| compound | symmetry | functional | mean atomic volume [A^3/atom] |
|---|---|---|---|
| Y2AuGe3 | Fmmm | DFT (r2SCAN) | 21.1 |
| TiVS3 | R-3 | DFT (r2SCAN) | 17.7 |
| MgZn6Ga6 | Immm | DFT (r2SCAN) | 16.6 |
| CaFeSiO4·H2O | Cc | r2SCAN+U | 10.9 |
| Ni4Zn | R-3m | DFT (r2SCAN) | 11.0 |
| Cu2Zn5Ga12 | C2/m | DFT (r2SCAN) | 17.2 |
| Ba3Au2Ge2 | Immm | DFT (r2SCAN) | 31.8 |
| Y2V2Ge2C | I4/mmm | DFT (r2SCAN) | 17.6 |